First-principles data

Formula, Symmetry, System, Functional, Density of electronic states g(E) within roughly 0.4 eV on either side of the Fermi level [states/eV per atom]
PtPd2Te3Se3, P3m1, "neutral Pd vacancy (site 1 of 2), 36-atom cell", DFT (PBEsol), 0.441